## O at an interstitial site near the interface between (1-100)-oriented 4H-SiC and its SiO2 overlayer, 0.0 Å into the 4H-SiC from interface 2, bonded to 2 Si at charge +1, bonded to 2 Si at charge -2
DFT-HSE06 results
remark: one site in one model; one charge is only metastable; its rebonding leaves an atom further out short of a bond; the defect moves or rebonds away from this site; its depth differs with its charge; this method missed its lab check
(0/-1) charge transition level above the VBM of 4H-SiC: 3.53 eV
0/-1 defect level measured down from the conduction-band bottom of 4H-SiC: -0.39 eV
thermodynamic transition level ε(0/-1) relative to the valence band maximum of amorphous SiO2: 5.98 eV
trap depth below the conduction band of amorphous SiO2, 0/-1 transition: 1.49 eV